Compound, System, Theory, Remark, Core-level Ga 2p binding-energy shift (relative to its element's mean in the defect-free film) [eV]
amorphous InGaZnO4 (a-InGaZnO4), "Ga atom (with a share of the trapped electrons; neighbours O at 1.88, 1.88, 1.90, 2.07 and 2.09 Å; nearest metal In at 2.93 Å; 2.24 Å from the defect) at an O vacancy (charge 0; the missing O was bonded to 3 In and 1 Ga; nearest metals In at 1.7 Å, In at 2.2 Å, Ga at 2.2 Å, In at 2.3 Å and Ga at 3.5 Å)", HSE06 ΔSCF on r2SCAN geometries, not checked against measurements; a learned potential made the glass; it may ionize in a larger cell, -0.41